DFT results

PbCd5Se6 (P3m1) | HSE06+D3(BJ) | theoretical smallest direct gap: 1.650 eV
Ba2NbO6Ti (#123), +1% (001) biaxial strain | LDA | density of states within about 0.2 eV of the Fermi level: 0.215 states/eV per atom | energy relative to the unstrained cell: 3.296 meV/atom | mean in-plane stress, positive in tension: 3.956 GPa